First-principles data

At the PBEsol on HSE06 geometries level, substitutional S on the O site paired with an O-site vacancy in monoclinic HfO2 (space group P21/c) (charge -1, spin 1/2, on the O site with 3 Hf at a mean 2.08 Å and the O site with 3 Hf at a mean 2.08 Å, about C1 symmetry, nucleus: Hf with 6 O at 2.03 to 2.30 Å and 1 S at 3.32 Å, 3.87 Å from the atom with the most spin) (remark: hardly checked against measurements for such a metal; this charge is never the stable one; the orbital term is left out, and may be large; the isotropic part lacks core polarization) shows a ¹⁷⁷Hf Fermi contact hyperfine interaction of -12.3 MHz and an axial part (A∥ − A_iso)/2 of the ¹⁷⁷Hf hyperfine tensor of -0.58 MHz.

According to HSE06, substitutional Y on the Zr site paired with an O-site vacancy in ordered Hf0.5Zr0.5O2 (space group Pc) (polar orthorhombic phase, Hf and Zr in alternate (001) planes, charge +2, spin 1/2, on the O site with 1 Hf and 2 Zr at a mean 2.11 Å, about C1 symmetry, nucleus: Hf with 7 O at 2.05 to 2.22 Å, 2.14 Å from the atom with the most spin) (remark: the isotropic part lacks core polarization) has a ¹⁷⁷Hf Fermi contact hyperfine interaction of -22.7 MHz and an axial part (A∥ − A_iso)/2 of the ¹⁷⁷Hf hyperfine tensor of 0.72 MHz.